Calculated properties

## Y5Ge2B8 (space group P4/mbm)
r²SCAN results
electron occupation of the 2p subshell per boron atom: 2.4
DOS-weighted average of E − EF over occupied B 2p states: -4.70 eV

## rhombohedral ZnAu4Mg2La (space group R-3m, No. 166)
r²SCAN results
electron occupation of the 5d subshell per lanthanum atom: 2.3
DOS-weighted average of E − EF over occupied La 5d states: -2.30 eV
electron occupation of the 4f subshell per lanthanum atom: 0.2
DOS-weighted average of E − EF over occupied La 4f states: -2.24 eV
electron occupation of the 5d subshell per gold atom: 9.7
DOS-weighted average of E − EF over occupied Au 5d states: -4.97 eV

## trigonal Pt2PaLiP2 (space group P-3m1, No. 164)
r²SCAN results
atomic volume: 17 Å^3/atom

## TaPd8Au2 (space group C2/m)
r²SCAN results
unscreened Drude ħω_p: 3.40 eV
lowest bare plasma energy over all polarisations: 2.78 eV
localised surface plasmon Q factor (−ε1/ε2) for 633 nm light: 0.34
solar absorptance αs (opaque): 34 %
visible transmittance T_vis at a film thickness of 10 nm: 17 %
hyperbolic window width: 0.00 eV